First-principles data

[r2SCAN] Al-Mo compound Al8Mo3 in C2/m, no. 12, chlorine interstitial (Cl_i), cell_angle_beta 101 (remark: not checked against measurements; may not be converged with the cell's size): E_f − E_f,min for Cl sites, Al-rich limit bounded by zero native defect formation energy = 3.50 eV, E_f − E_f,min for Cl sites, Mo-rich limit bounded by zero native defect formation energy = 2.02 eV, ΔE_f relative to the most stable Cl site (midpoint chemical potentials) = 2.11 eV
[PBEsol on r2SCAN geometries] Hg on Pd's site in amorphous Pd78Cu6Si16, mean over sites (remark: not checked against measurements; a learned potential made the glass; only 2 sites gave a value; sites were chosen for an easy hop of the host's atom): activation barrier for a jump into an adjacent vacant Pd site = 0.31 eV
[TASK] missing O atom near the interface of amorphous Al2O3 with amorphous In3GaZn2O8, site with 1 Ga, 1 In and 1 Zn neighbors in amorphous In3GaZn2O8, 2.8 Å away from interface 2 (remark: one site in one model; includes a wider rearrangement of the stack; not converged with the cell's size; a lower structure may be missing; the same calculation in HSE06 missed its lab check): effective correlation energy U_eff at charge state +1 = -0.76 eV
[HSE06-D3(BJ)//r2SCAN+rVV10] amorphous Al2O3 surface bearing 7.2 OH groups per nm², SiH3Cl adsorbed, 1.11 nm² periodic slab model (remark: not checked against measurements; includes a surface proton's move; one patch of a glass that a learned potential made; the slab has a lower form): energy change on adsorption of the intact molecule (negative if bound) = -1.17 eV
[harmonic transition-state theory on r2SCAN+rVV10//rev-vdW-DF2] Me-amd loss from adsorbed Al(Me-amd)(C2H5)2, giving Al(C2H5)2* + Me-amd*, on Al/Co-terminated CoAl(110), Me-amd: N,N'-dimethylacetamidinate (remark: the same calculation in rev-vdW-DF2 missed its lab check on barriers; the slab's lower magnetic state isn't used): log₁₀ of the forward rate constant k_f (s⁻¹) at 200 °C = 11.6, log₁₀ of the forward rate constant k_f (s⁻¹) at 300 °C = 11.9, log₁₀ of the forward rate constant k_f (s⁻¹) at 400 °C = 12.1, log10 of the reverse rate constant in s⁻¹ at 300 °C, per site at unit coverages = 8.1, log10 γ at 300 °C, γ = reaction probability per gas-surface collision = 0.0
[r2SCAN+rVV10] scandium-doped HfO2 in the polar Pca2_1 phase, Sc on 6.25% of cation sites with compensating V_O on 1.56% of O sites, (111) layer strained biaxially by 0%, random alloy modelled by a single Hf30Sc2O63 SQS, no domain walls, long axis as 1 and polarization direction as 3, fluorite taken as the nonpolar reference (remark: not checked against measurements): 33 component of the piezoelectric stress tensor e = -1.18 C/m², 31 component of the piezoelectric stress tensor e = -1.35 C/m², 32 component of the piezoelectric stress tensor e = -1.33 C/m², 15 component of the piezoelectric stress tensor e = -0.19 C/m², 24 component of the piezoelectric stress tensor e = 0.62 C/m²
[HSE06] beta-silicon nitride in P6_3/m, no. 176, lead-on-silicon substitution (Pb_Si), spin-polarized, total moment 0 μB at charge state 0 and 1 μB at charge state -1 (remark: one charge is never the lowest (negative U); such values missed their lab check): spectral width of the emission at T = 0 K (e⁻ capture, initial q = 0) = 0.57 eV, luminescence band width at 0 K for capture of a hole by the defect with charge -1 = 0.59 eV
[r2SCAN] amorphous In-Ga-Zn oxide (In:Ga:Zn = 1:1:2), O atom (bonded to 1 In, 1 Ga and 1 Zn; 2.90 Å from the defect) at an O vacancy (charge 0; the missing O was bonded to 1 In and 2 Ga; nearest metals Ga at 1.5 Å, Ga at 1.6 Å, In at 2.3 Å, Zn at 3.1 Å and Ga at 3.4 Å) (remark: not checked against measurements; a learned potential made the glass; with the core hole its sign may differ): initial-state O 1s core-level shift (CLS) from the mean O binding energy in the defect-free film = -0.12 eV, ΔE_B(O 1s, initial state) with respect to the same site in the defect-free cell = -0.10 eV
[HSE06 at r2SCAN's lattice] zinc-blende AlAs in F-43m, O on As's site next to interstitial H, charge 0, Cs symmetry, local vibrational mode: the 3rd highest of 10 found about its light atoms, a bend or wag of H across its bonds to Al and Al (remark: further local modes may be missing): harmonic vibrational frequency (64-site supercell, single k-point) = 649 1/cm
[CCSD(T)//PBE0-D3(BJ)] gas-phase reaction Al(C2H5)3 → AlH(C2H5)2 + C2H4 (remark: the same calculation in ωB97M-V missed its lab check on main-group barriers): Eyring activation enthalpy at 298 K (single step) = 126.0 kJ/mol
[rev-vdW-DF2] CHCHCHCHCCH(ads) → CHCHCH(ads) + CHCCH(ads) on PtSi(011) with Si termination, axes b < a < c (remark: this method missed its lab check): activation energy (E_a) relative to the adsorbed reactant state = 1.44 eV
[optB88-vdW//rev-vdW-DF2] decomposition of adsorbed CHCHCH to adsorbed CHCCH and adsorbed H on the silicon-terminated (10-11) face of hexagonal MoSi2 (remark: the same calculation in rev-vdW-DF2 missed its lab check): activation energy (E_a) relative to the adsorbed reactant state = 1.41 eV
[transition-state theory on optB88-vdW//r2SCAN+rVV10] amorphous SiO2 surface bearing 4.1 OH groups per nm², reaction O-H* + Mo(PhEt)2 → O-Mo(PhEt)(PhEt·H)* (Mo(PhEt)2 = bis(ethylbenzene)molybdenum) at a full inhibitor layer of bis(dimethylamino)dimethylsilane (bound by SiMe2(NMe2)2 + H* → SiC4H12N* + C2H7N; 2.1 per nm²), cell footprint 1.45 nm², gas pressure set to 10 Pa (remark: not checked against measurements; one patch of a glass that a learned potential made; the slab has a lower form; with estimated vibrations): log10 of the rate constant from the adsorbed state in s⁻¹ at 250 °C = -9.5
[r2SCAN + transition-state theory] interstitial H in non-crystalline Ga-Zn oxide of metal ratio Ga:Zn = 2:1, 168-atom cell, configuration 5 (remark: a learned potential made the glass; the activation energy is too high, to judge by measurements): log10 of the defect diffusion coefficient in cm²/s for charge state +1 at 100 °C = -17.6, log10 of the defect diffusion coefficient in cm²/s for charge state +1 at 200 °C = -14.3, log10 of the defect diffusion coefficient in cm²/s for charge state +1 at 300 °C = -12.2, log10 of the defect diffusion coefficient in cm²/s for charge state +1 at 400 °C = -10.7
[PBEsol] carbon (C) in Fd-3m, no. 227, manganese interstitial (Mn_i), in the lowest-energy configuration along its migration path (remark: the same calculation in r2SCAN missed its lab check): lowest principal value of the force dipole tensor at defect charge q = 0 (positive when it dilates the crystal) = 17.7 eV, intermediate principal elastic dipole component, charge 0 (sign convention: positive = expansive) = 38.0 eV, largest principal value of the elastic dipole tensor in charge state 0 (positive for lattice expansion) = 76.5 eV
[RPBE] 5-atom Al nucleus on a Co(0001) substrate, most stable of the structures adsorbed flat: minimum Al-Al interatomic distance in the cluster = 2.69 Å, shortest distance to a surface Co atom = 2.39 Å, sum of the Bader charges of the cluster atoms = 3.28 e, total Hirshfeld spin moment of the cluster = 0.5 μ_B, cluster–substrate binding energy excluding the relaxation of the detached cluster (positive = bound) = 9.44 eV